[transition-state theory on RPBE//r2SCAN+rVV10] hydrogen-terminated germanium (111) with one Ge-H bond per top-layer atom, etch step (*Ge)3GeH + HF(g) + NH3(g) → (*Ge)3GeF + H2(g) + NH3(g) (HF replacing H, with NH3 as the proton's relay), simulation box with 1.25 nm² in-plane area (remark: r2SCAN+rVV10 missed its lab check on barriers): log10 of the rate constant of crossing the barrier in s⁻¹ (from the adsorbed state, 25 °C) = -9.4, log10 of the rate constant of crossing the barrier in s⁻¹ (from the adsorbed state, 250 °C) = -0.4